Calculated properties

orthorhombic barium gallium silicide Ba<sub>2</sub>GaSi<sub>3</sub> (space group Fmmm) was studied in r²SCAN, where its lightness (L*) equals 61, its CIELAB red-green coordinate a* equals 1, its CIELAB b* (+ yellow, − blue) equals -10 and its chroma C* equals 10.
Within r2SCAN+U, Cu2NpIrO8 (space group Cmmm) is found to have a first-neighbor distance r(Ir–O) of 1.91 Å, a first-neighbor distance r(Cu–O) of 1.97 Å and a first-neighbor distance r(Np–O) of 1.98 Å.
Within r2SCAN+rVV10, triclinic C<sub>5</sub>H<sub>18</sub>CeClO<sub>10</sub> (space group P-1) is found to have an E<sub>f</sub> of -1.08 eV per atom.
Within r²SCAN, tetragonal Sr-Mg-Sn compound Sr<sub>2</sub>MgSn<sub>8</sub> (space group P4/mmm) is found to have an average volume per atom of 28.3 A^3/atom.
tetragonal tantalum cobalt gallium antimonide Ta<sub>2</sub>Co<sub>2</sub>GaSb (space group I-42d) was studied in r²SCAN, where its 4p orbital population per Ga atom (occupied states) equals 2.6, its Ga 4p-band center vs. VBM (occupied states) equals -2.23 eV, its 5s orbital population per Sb atom (occupied states) equals 1.4, its Sb 5s-band center vs. VBM (occupied states) equals -10.40 eV, its 5p orbital population per Sb atom (occupied states) equals 3.6 and its Sb 5p-band center vs. VBM (occupied states) equals -3.90 eV.
hexagonal Zr-Mo compound Zr<sub>4</sub>Mo<sub>3</sub> (space group P6/mmm) was studied in r²SCAN, where its lightness (L*) equals 84, its CIELAB red-green coordinate a* equals 2, its CIELAB b* (+ yellow, − blue) equals 1 and its chroma C* equals 2.
monoclinic C<sub>11</sub>H<sub>11</sub>F<sub>2</sub>NO<sub>3</sub> (space group P2<sub>1</sub>) was studied in r2SCAN+rVV10, where its electric field gradient V<sub>zz</sub> at N equals -7.13 ×10²¹ V/m², its N quadrupolar asymmetry parameter η<sub>Q</sub> equals 0.43, its magnitude of the N quadrupole coupling constant equals 3.52 MHz and its highest nuclear quadrupole resonance frequency of nitrogen equals 3.02 MHz.
Within r²SCAN, YScAg4 (space group P4/mmm) is found to have a reflectivity (450 nm) of 46 %, a reflectivity (550 nm) of 52 %, a reflectivity (633 nm) of 50 % and a reflectivity (650 nm) of 51 %.
Within r²SCAN, orthorhombic Gd-Co-Os compound GdCoOs (space group Imma) is found to have a closest Os–Os contact distance of 2.54 Å, a closest Co–Co contact distance of 2.64 Å and a first-neighbor distance r(Gd–Co) of 3.01 Å.
MgZn2-type EuMg<sub>2</sub> was studied in r²SCAN, where its compression modulus equals 29 GPa.
cubic europium(II) titanate was studied in r²SCAN, where its imaginary part of the dielectric constant due to interband transitions at 0.5 eV equals 22, its imaginary part of the dielectric constant due to interband transitions at 0.75 eV equals 14, its imaginary part of the dielectric constant due to interband transitions at 1 eV equals 6.4, its imaginary part of the dielectric constant due to interband transitions at 1.25 eV equals 3.0, its imaginary part of the dielectric constant due to interband transitions at 1.5 eV equals 2.1 and its imaginary part of the dielectric constant due to interband transitions at 2 eV equals 1.5.
Ba2InGa2Sb4 (space group C2/m) was studied in r2SCAN+rVV10, where its magnitude of the In quadrupole coupling constant equals 66.9 MHz, its highest nuclear quadrupole resonance frequency of indium equals 11.1 MHz, its electric field gradient V<sub>zz</sub> at Ga equals -2.81 ×10²¹ V/m², its Ga quadrupolar asymmetry parameter η<sub>Q</sub> equals 0.96, its magnitude of the Ga quadrupole coupling constant equals 11.6 MHz and its highest nuclear quadrupole resonance frequency of gallium equals 6.63 MHz.